{"formula": "Cd2PbSeTe2", "sg": "Cm, No. 8", "xc": "DFT (PBEsol)", "directional harmonic mean hole mass ⟨1/mh*⟩⁻¹ [m_e]": 0.603}
{"formula": "Al2GaInCu4S8", "sg": "Amm2, No. 38", "xc": "r2SCAN meta-GGA", "directional harmonic mean hole mass ⟨1/mh*⟩⁻¹ [m_e]": 0.567}